First-principles data

1. FeBi2SnO6 [P21/c], (010) surface, slab thickness = 12.0 Å: PBEsol E_vac − E_CBM 4.02 eV
2. ordered Sr0.5Ca0.5AgO2 [P-1]: PBEsol cell volume per atom 14.1 Å^3/atom